First-principles data

compound & symmetry & theory & remark & formation energy [eV per atom] \\
\hline
Li$_{3}$AgSn$_{2}$O$_{6}$ & P2$_{1}$ & SevenNet-0 (machine-learned potential) & - & -1.47 \\
HgZnSe2 & P3m1 & HSE06 hybrid DFT & - & -0.56 \\
CsCuSe & Cmcm & MACE-MPA-0 (machine-learned potential) & - & -0.70 \\
Mg$_{2}$SbH & P4/nmm & r2SCAN meta-GGA & - & -0.25 \\
V$_{2}$AuC & R3m & PET-OMAD-S (machine-learned potential) & - & -0.45 \\
ScGe2TaO6 & Amm2 & rev-vdW-DF2 & doubtful: it includes the strain energy of another functional's geometry & -2.46 \\
MgHg$_{2}$Zn$_{2}$S$_{5}$ & R3m & r2SCAN meta-GGA & - & -0.79 \\
HfTi2Fe2OsAl6 & Cm & MACE-MPA-0 (machine-learned potential) & - & -0.34 \\